compound	symmetry	case	functional	remark	result
LaRhP	I41md	-	r²SCAN+rVV10	-	density of states within about 0.2 eV of the Fermi energy 0.521 states/eV per atom
IrTa	Pnma	-	PBEsol	-	frequency of the lowest Γ-point optical mode (negative values denote imaginary frequencies) 80.64 cm^-1; electron-phonon coupling constant λ 0.380; conduction-electron mean free path at 300 K 4.449 nm
ScK3Cl6	R-3	+0.8% axial strain in the [0001] direction	MACE-MPA-0 (machine-learned potential)	-	frequency of the lowest Γ-point optical mode (negative values denote imaginary frequencies) 44.69 cm^-1
MoSiGe	P3212	(0001) in-plane biaxial strain of -0.75%	HSE06	-	frequency of the lowest Γ-point optical mode (negative values denote imaginary frequencies) 160.1 cm^-1
SnTiNb2S8	P-1	-1.5% axial strain in the [001] direction	r²SCAN+D3(BJ)	without LO-TO splitting	highest phonon wavenumber at q = 0 (without LO–TO splitting) 351 cm^-1
La4Ba3O9	R3	-	PBEsol	-	Voigt–Reuss–Hill shear modulus 31.07 GPa; Young's modulus E in the Hill approximation 84.12 GPa; C11 148.0 GPa; C12 83.90 GPa; C13 61.31 GPa; C33 154.7 GPa
InBAl3Sb5	Imm2	-	PBEsol	-	frequency of the lowest Γ-point optical mode (negative values denote imaginary frequencies) 33.08 cm^-1
ZnAg2GeS2Te2	Fmm2	-	r2SCAN	-	formation energy per atom -0.28 eV per atom
TiRu2Nb	Fm-3m	-	r2SCAN	-	electrical resistivity at 300 K 46.8 μΩ·cm
WSrCd2O6	C2/m	-	HSE06	-	effective mass of electrons 0.63 m_0
Al6Cu2RhPt3	I4mm	-	r2SCAN	-	cell volume per atom 13.8 Å3/atom
FePTe	P21/c	-	LAK	-	calculated minimum direct band gap 1.182 eV
ZnVCaF6	P312	(0001) in-plane biaxial strain of +2.4%	HSE06	-	total magnetic moment per atom 0.33 μ_B/atom
Al3AuNi4	P4/mmm	-	LDA	-	cell volume per atom 11.9 Å3/atom
VPd	P4/mmm	-	PBEsol	without LO-TO splitting	highest phonon wavenumber at q = 0 (without LO–TO splitting) 241 cm^-1
MgCa2O3	Immm	pressure: 3 GPa	r2SCAN	-	distance from oxygen to the furthest atom in its first coordination sphere 2.396 Å; relative volume change -2.230 %